r²SCAN predicts that orthorhombic calcium bismuth tantalate has a volumetric mass density of 8.55 g cm⁻³, an energy above the lowest-energy combination of other phases of -25 meV/atom and a cohesive energy of the solid of 6.04 eV/atom.

r²SCAN gives Ca2Tl3InN [R3m, no. 160] a volumetric mass density of 7.79 g cm⁻³, an energy above the lowest-energy combination of other phases of 62 meV/atom, a cohesive energy of the solid of 2.96 eV/atom and a total DOS at the Fermi energy of 0.33 per eV per atom.